Computed values

Calculations on the reaction C5H7O2* + H2 → Hacac + H* at a full inhibitor layer of acetylacetone (enol) (bound by Hacac → C5H7O2* + ½ H2; 3.4 per nm²) on bare TiN(100) (1.78 nm² cell, gas at 10 Pa) with transition-state theory on optB88-vdW//r2SCAN+rVV10 (remark: r2SCAN+rVV10 missed its lab check on layers' densities and losses) yield a log10 of the net rate per site in s⁻¹, ignoring competing reactions (150 °C) of -17.9, a log10 of the net rate per site in s⁻¹, ignoring competing reactions (250 °C) of -12.8, a log10 of the net rate per site in s⁻¹, ignoring competing reactions (350 °C) of -9.3 and a log10 of the net rate per site in s⁻¹, ignoring competing reactions (450 °C) of -7.1.
Calculations on the reaction O-H* + HfCpCl3 → O-Hf(C5H5)Cl2* + HCl (HfCpCl3 = trichloro(cyclopentadienyl)hafnium) on non-crystalline HfO2 with 6.7 surface OH groups per square nanometer (supercell area 1.19 nm², p_gas = 10 Pa) with transition-state theory on rev-vdW-DF2//r2SCAN+rVV10 (remark: this method missed its lab check on sticking probabilities; from a constrained structure, not a true saddle; one patch of a glass that a learned potential made; with estimated vibrations) yield a log10 of the net rate per site in s⁻¹, ignoring competing reactions (150 °C) of 1.5, a log10 of the net rate per site in s⁻¹, ignoring competing reactions (250 °C) of 3.5, a log10 of the net rate per site in s⁻¹, ignoring competing reactions (350 °C) of 3.9 and a log10 of the net rate per site in s⁻¹, ignoring competing reactions (450 °C) of 3.5.
Calculations on the reaction O-[C3H9Si]* + MoCp2H2 → O-MoH(C5H5)2* + [C3H9Si]H (MoCp2H2 = bis(cyclopentadienyl)dihydridomolybdenum) at a full inhibitor layer of (dimethylamino)trimethylsilane (bound by SiMe3(NMe2) + H* → SiC3H9* + C2H7N; 2.7 per nm²) on amorphous Al2O3 with 7.2 OH per nm² (1.11 nm² cell, gas at 10 Pa) with transition-state theory on rev-vdW-DF2//r2SCAN+rVV10 (remark: not checked against measurements; from a constrained structure, not a true saddle; one patch of a glass that a learned potential made; the slab has a lower form; with estimated vibrations) yield a log10 of the net rate per site in s⁻¹, ignoring competing reactions (150 °C) of -36.5, a log10 of the net rate per site in s⁻¹, ignoring competing reactions (250 °C) of -29.7 and a log10 of the net rate per site in s⁻¹, ignoring competing reactions (350 °C) of -25.0.
With transition-state theory on rev-vdW-DF2//r2SCAN+rVV10, we obtain for the reaction N-H* + Ru(EtCp)2 → N-Ru(EtCp)* + EtCpH (Ru(EtCp)2 = bis(ethylcyclopentadienyl)ruthenium) at a full inhibitor layer of 1,2,4-triazole (bound by triazole + NH2* → C2H2N3* + NH3; 3.4 per nm²), less one molecule per cell, on amorphous Si3N4 with 4.3 NH2 and 4.3 NH per nm² (1.16 nm² cell, gas at 10 Pa) (remark: not checked against measurements; its edge-sharing tetrahedra may be unusually reactive; one patch of a glass that a learned potential made; the slab has a lower form; with estimated vibrations) a log10 of the net rate per site in s⁻¹, ignoring competing reactions (150 °C) of -26.1, a log10 of the net rate per site in s⁻¹, ignoring competing reactions (250 °C) of -21.4 and a log10 of the net rate per site in s⁻¹, ignoring competing reactions (350 °C) of -18.2.
Calculations on the reaction iPrOH → OiPr* + H* (by O-H scission, opening one of the surface's Si-O bonds; iPrOH = isopropanol) on non-crystalline SiO2 with 4.1 surface OH groups per square nanometer (supercell area 1.45 nm², p_gas = 10 Pa) with transition-state theory on r2SCAN+rVV10 (remark: this method missed its lab check on sticking probabilities; a higher saddle may lie on the way; a lower path may exist; one patch of a glass that a learned potential made; the product can fall back, so it assumes a further step that takes 1 s; the slab has a lower form; with estimated vibrations) yield a log10 of the net rate per site in s⁻¹, ignoring competing reactions (150 °C) of -3.8, a log10 of the net rate per site in s⁻¹, ignoring competing reactions (250 °C) of -4.6, a log10 of the net rate per site in s⁻¹, ignoring competing reactions (350 °C) of -6.0 and a log10 of the net rate per site in s⁻¹, ignoring competing reactions (450 °C) of -7.0.
Calculations on the reaction Mo(CO)6 → Mo(CO)5* + CO* at a full inhibitor layer of benzotriazole (bound by benzotriazole → C6H5N3*; 2.0 per nm²) on bare (110) face of tungsten (supercell area 1.48 nm², p_gas = 10 Pa) with transition-state theory on r2SCAN+rVV10 (remark: not checked against measurements; from a constrained structure, not a true saddle; the product can fall back, so it assumes a further step that takes 1 s; with estimated vibrations) yield a log10 of the net rate per site in s⁻¹, ignoring competing reactions (150 °C) of 4.2, a log10 of the net rate per site in s⁻¹, ignoring competing reactions (250 °C) of 3.3 and a log10 of the net rate per site in s⁻¹, ignoring competing reactions (350 °C) of 0.4.
Calculations on the reaction O-H* + Ru(acac)3 → O-Ru(acac)2* + Hacac (Ru(acac)3 = tris(acetylacetonato)ruthenium) on non-crystalline TiO2 with 4.1 surface OH groups per square nanometer (supercell area 1.46 nm², p_gas = 10 Pa) with transition-state theory on r2SCAN+rVV10 (remark: this method missed its lab check on sticking probabilities; a lower, reacted state exists; an upper limit; one patch of a glass that a learned potential made; the saddle covers only part of the step) yield a log10 of the net rate per site in s⁻¹, ignoring competing reactions (150 °C) of -1.6, a log10 of the net rate per site in s⁻¹, ignoring competing reactions (250 °C) of -1.7, a log10 of the net rate per site in s⁻¹, ignoring competing reactions (350 °C) of -2.1 and a log10 of the net rate per site in s⁻¹, ignoring competing reactions (450 °C) of -2.4.
With transition-state theory on optB88-vdW//r2SCAN+rVV10, we obtain for the reaction [C2H3O2]* + HfI4 → I* + [C2H3O2]HfI3* at a full inhibitor layer of acetic acid (bound by AcOH → C2H3O2* + ½ H2; 7.6 per nm²), less one molecule per cell, on bare (0001) face of ruthenium (supercell area 1.57 nm², p_gas = 10 Pa) (remark: not checked against measurements; a higher saddle may lie on the way; from a constrained structure, not a true saddle; the top may be a constrained point on the way into the layer; with estimated vibrations) a log10 of the net rate per site in s⁻¹, ignoring competing reactions (150 °C) of -2.9, a log10 of the net rate per site in s⁻¹, ignoring competing reactions (250 °C) of -2.6 and a log10 of the net rate per site in s⁻¹, ignoring competing reactions (350 °C) of -2.3.